Simulation summary

In6N5P (#156)
functional: PBE+D4
remark: doubtful: it includes the strain energy of another functional's geometry
E_f: 0.0 eV per atom

RuNiCu2Al4 (#47)
functional: DFT (PBE)
remark: doubtful: it includes the strain energy of another functional's geometry
E_f: -0.5 eV per atom